Calculated properties

| Compound | Symmetry | Case | expt. | Theory | Remark | ΔE_f [eV per atom] |
|---|---|---|---|---|---|---|
| Ti4IrPt | P4/mmm, no. 123 | - | - | r²SCAN+D3(BJ)-ATM+SOC | - | -0.77 |
| ordered Si0.75Ge0.25N | Pm, no. 6 | - | - | PET-OMat-S (machine-learned potential) | - | -0.67 |
| CuSiSbS | R3m, no. 160 | - | - | WC | doubtful: it includes the strain energy of another functional's geometry | -0.15 |
| VRe2 | I4/mmm, no. 139 | - | - | PET-OMat-S (machine-learned potential) | - | -0.17 |
| Cd3Zn2Se2Te3 | Imm2, no. 44 | - | - | SevenNet-0 (machine-learned potential) | - | -0.54 |
| SrRhGe3 | I4mm, no. 107 | - | - | HSE06 | - | -0.64 |
| In5NP3As | Imm2 | - | - | r2SCAN | - | -0.23 |
| CaCu2SiSe4 | I-42m | - | - | LDA | - | -0.67 |
| LaSn2Ge2 | P-3m1, no. 164 | - | - | HSE06 | - | -0.28 |
| Rh2ZnGe | P4/mmm | - | - | PET-MAD-S 1.6 (machine-learned potential) | - | -0.52 |
| CdInAlTe4 | I-4 | - | - | PET-MAD-S 1.6 (machine-learned potential) | - | -0.56 |
| LiCuAl2O4 | R-3m, no. 166 | periodic 2/2 multilayer | - | PBEsol | - | -2.38 |
| LaHO2 | P21/m, no. 11 | - | - | PBEsol+D3(BJ) | doubtful: it includes the strain energy of another functional's geometry | -2.70 |
| Al3PAs2 | I-4m2 | - | - | LDA | doubtful: it includes the strain energy of another functional's geometry | -0.53 |
| Hf2Nb5VS12 | P1 | - | - | MACE-MPA-0 (machine-learned potential) | - | -1.03 |
| ordered W0.5Mo0.5Si | P21/m, no. 11 | - | - | optPBE-vdW | - | -0.11 |
| Mg3Zr | P4/mmm | - | - | HSE06 | doubtful: it includes the strain energy of another functional's geometry | 0.02 |
| AgMnCdAlO4 | I-4 | - | - | HSE06 | - | -1.71 |
| Al2BP3 | I-4m2 | - | - | RPA@r²SCAN | - | -0.49 |
| VMoSSe3 | P3m1, no. 156 | - | - | r²SCAN+D3(BJ) | - | -0.86 |
| NaRhCl6 | R-3, no. 148 | - | - | WC | - | -0.86 |
| Hg4Be3Se2Te5 | R3m, no. 160 | - | - | r2SCAN | - | -0.26 |
| ordered Ta0.5Nb0.5Au5 | C2/m, no. 12 | - | - | r²SCAN+D3(BJ)-ATM | - | 0.05 |
| indium oxide | R3m, no. 160 | - | In2O3 (Ia-3): formation enthalpy -221.3 kcal/mol (298 K) | MACE-MPA-0 (machine-learned potential) | - | -1.65 |
| InGa5As6 | P3m1, no. 156 | - | - | PBEsol | - | -0.27 |
| RbMgSb | P4/nmm | - | - | PET-MAD-S 1.6 (machine-learned potential) | - | -0.75 |
| SrCa3Te2S2 | Cmmm, no. 65 | - | - | PBEsol | - | -1.84 |
| K6Hg3O | C2/m | - | - | LDA | - | -0.50 |
| Ti4AuGaC2 | P-6m2 | - | - | MS2 | - | -0.76 |
| CdPb3SSeTe2 | Cm, no. 8 | - | - | vdW-DF2 | - | -0.52 |
| Na2YAgI5Br | P1, no. 1 | - | - | HSE06 | - | -1.42 |
| BaSe2S | Cc, no. 9 | - | - | PET-MAD-S 1.6+D3(BJ) (machine-learned potential) | doubtful: it relaxed to a cell whose proportions differ from the given one's by over 8% | -1.18 |